First-principles data

According to ωB97M-V/SMD//B3LYP-D4, the intermediate in the aqueous oxidation of the Si-As bond of SiH2(OH)-AsH2 (a cluster model of arsenic-doped silicon) by H2O2 with NH3 (3 further explicit waters, etchant at 1 mol/L, its parts already together, multistep oxidation; at this point: adduct) has a WBI(Si–As_leaving) of 0.69, a q_IAO(central Si) of 1.10 e and an IAO charge on the leaving As of -0.33 e.